[RPBE] CoSi2 (space group Fm-3m), Co-site Ga (remark: not checked against measurements): defect formation energy relative to the lowest-energy Ga site at the Co-rich limit where a native defect becomes spontaneous = 1.16 eV, defect formation energy relative to the lowest-energy Ga site at the Si-rich limit where a native defect becomes spontaneous = 0.00 eV, formation energy relative to the most stable Ga site, at the midpoint of the chemical potential range = 0.48 eV
[r2SCAN] Al2Cu (space group I4/mcm), Cu-site Ga (remark: not checked against measurements): defect formation energy relative to the lowest-energy Ga site at the Cu-rich limit where a native defect becomes spontaneous = 1.07 eV, defect formation energy relative to the lowest-energy Ga site at the Al-rich limit where a native defect becomes spontaneous = 0.00 eV, formation energy relative to the most stable Ga site, at the midpoint of the chemical potential range = 0.40 eV
[r2SCAN] NiSi (space group Pnma), Ni-site Ga (remark: not checked against measurements): defect formation energy relative to the lowest-energy Ga site at the Ni-rich limit where a native defect becomes spontaneous = 3.89 eV, defect formation energy relative to the lowest-energy Ga site at the Si-rich limit where a native defect becomes spontaneous = 0.00 eV, formation energy relative to the most stable Ga site, at the midpoint of the chemical potential range = 1.78 eV